Calculated properties

| Crystal | Space group | System | Theory | Remark | Net magnetic moment [μB per atom] | experiment |
|---|---|---|---|---|---|---|
| Cl6 Mn1 Ni1 | P-31m | - | vdW-DF-cx | - | 0.6 | - |
| Fe3Au5 | P2/m | on the lattice of Fe3Ir5 | r2SCAN | doubtful: the cell isn't fully relaxed | 0.0 | - |
| Mn3Cu2Ag3 | Immm | on the lattice of Mn3Cu2Zn3 | r2SCAN | - | 1.6 | - |
| Re3 Se2 Te4 | P-6m2 | - | LDA | - | 0.0 | - |
| Cr2 Mn1 Se6 Si1 | R3 | -2% biaxial strain in the (0001) plane | PBEsol | - | 0.9 | - |
| Mn3 Pt5 | P2/m | -0.5% biaxial strain in the (001) plane | HISS | - | 0.0 | - |
| Al3 Co1 Pt1 Ru1 | P4mm | +3% biaxial strain in the (001) plane | WC | - | 0.1 | - |
| Co1 Ni1 | R-3m | at 9 GPa | SCAN | - | 1.2 | Co0.5Ni0.5 (alloy, Fm-3m) at ambient pressure: saturation moment per atom = 1.14 μB |